Simulation summary

Formula; Symmetry; Case; Method; Remark; Formation enthalpy [eV]
SnIn3; P4/mmm, No. 123; neutral Vac_In defect (site 1 of 2), 32-atom cell, In-rich; LDA; doubtful; 0.40
HfY2CaP4; P2/m, No. 10; neutral Vac_Y defect (site 2 of 2), 32-atom cell, from the pure elements; r2SCAN; -; 7.69
Ni3Pd2CoMn2; Pmm2, No. 25; neutral Vac_Mn defect (next to 2 Co, 4 Ni and 6 Pd), 32-atom cell, from the pure elements; r2SCAN; -; 2.38
TiNb2Ta3C6; P-1, No. 2; neutral Vac_C defect (next to 3 Nb and 3 Ta), 24-atom cell, from the pure elements; LDA; doubtful: it includes the strain energy of another functional's geometry; 0.68
Al2TaTi5C4; P-3m1, No. 164; neutral Vac_Ti defect (site 3 of 3), 48-atom cell, from the pure elements; LDA; doubtful: it includes the strain energy of another functional's geometry; 8.20
Li2YScSe4; P2/m; neutral Li vacancy (site 1 of 2), 32-atom cell, from the pure elements; PBEsol; -; 2.83
Ni3Pd3Fe5Mn; Cm, No. 8; neutral Vac_Ni defect (site 3 of 3), 36-atom cell, from the pure elements; MACE-MPA-0 (machine-learned potential); -; 1.77
Sn3GeSi2; I-4m2, No. 119; neutral Sn_i defect, 30-atom cell, from the pure elements; r2SCAN; -; 3.36
Pb7S4Se3; Cm, No. 8; neutral Vac_Se defect (site 2 of 3), 42-atom cell, from the pure elements; r2SCAN; -; 2.54
Y3Zn11; C2/m; neutral O interstitial, 28-atom cell, Y-rich; HSE06; doubtful: it includes the strain energy of another functional's geometry; -3.11
Al7Ti; P2/m, No. 10; neutral N_i defect, 32-atom cell, Ti-rich; r2SCAN; -; -0.89
Mo2CaSrO8; I-4m2, No. 119; neutral Sr_i defect, 36-atom cell, from the pure elements; LDA; doubtful: it includes the strain energy of another functional's geometry; -1.27
LiScTi2O6; R3; neutral Li vacancy, 40-atom cell, from the pure elements; r2SCAN+D3(BJ); doubtful: it includes the strain energy of another functional's geometry; 5.93
NiTiBaAs2; I-4m2, No. 119; neutral Vac_As defect, 25-atom cell, from the pure elements; LDA; doubtful: it includes the strain energy of another functional's geometry; 4.01
MgPbSSe; P-6m2; neutral Pb-on-Se antisite, 32-atom cell, from the pure elements; rVV10; doubtful; 3.13
Sn4Au3Sr2Ge; P-4m2, No. 115; neutral Au_i defect, 30-atom cell, from the pure elements; SevenNet-0 (machine-learned potential); -; 0.09